Calculated properties

At the r2SCAN+rVV10 level, Sn2Se3 (R-3c) shows a real part of the dielectric constant at a wavelength of 633 nm of 11 and an ε_2 at 633 nm of 9.5.
According to r²SCAN, TaGe (Immm) has a real part of the dielectric constant at a wavelength of 633 nm of 5.3 and an ε_2 at 633 nm of 23.
According to r²SCAN, Sr2Ir4InSb3 (P-4m2) has a real part of the dielectric constant at a wavelength of 633 nm of -1.7 and an ε_2 at 633 nm of 14.
According to r2SCAN+rVV10, Ca2CuZn (R3m) has a real part of the dielectric constant at a wavelength of 633 nm of -11 and an ε_2 at 633 nm of 5.2.
At the r²SCAN level, InTi4S8 (R-3m) shows a real part of the dielectric constant at a wavelength of 633 nm of 5.7 and an ε_2 at 633 nm of 11.
According to r²SCAN, YbPd2SiP (I4mm) has a real part of the dielectric constant at a wavelength of 633 nm of -1.6 and an ε_2 at 633 nm of 14.
At the r²SCAN level, YSc5Zn6 (Immm) shows a real part of the dielectric constant at a wavelength of 633 nm of 0.74 and an ε_2 at 633 nm of 17.
At the r²SCAN level, Ti4InGeC2 (P-6m2) shows a real part of the dielectric constant at a wavelength of 633 nm of 4.1 and an ε_2 at 633 nm of 19.